DFT results

Within RPBE, ordered K0.5Na0.5Au (space group P4/mmm) is found to have a theoretical VBM–CBM gap of 0.0 eV.
Na2Zn3Te4 (space group P-43m) was studied in GGA-PBEsol, where its a-axis lattice constant equals 6.437 angstrom, its volumetric mass density equals 4.685 g/cm³, its average nearest-neighbor distance equals 2.768 angstrom and its average distance d_avg from Na to the 4 nearest atoms equals 2.787 angstrom.